First-principles data

[PBEsol] SbTe4 (P4/mcc), biaxially strained by +2.4% in the (001) plane (remark: doubtful): density of electronic states g(E) within roughly 0.2 eV on either side of the Fermi level = 0.494 states/eV per atom, ΔE vs. the undeformed cell = 13.09 meV per atom